Compound; Space group; System; Theory; ΔH_sol(Mn) [eV]; Heat of solution of manganese at its solubility limit [eV]; ΔV per Mn atom [Å³]
orthorhombic Co3C; Pnma; single manganese impurity atom; r²SCAN; -0.67; -0.22; 2.3
Ta2N; P-31m; dilute Mn solute; r²SCAN; 0.90; 0.92; -1.8
Hf3N; R-3c; dilute Mn solute; r²SCAN; 1.25; 1.51; -5.7
Ta2Mo2C3; C2/m; dilute Mn solute; GGA-PBEsol; 0.44; 0.56; -2.0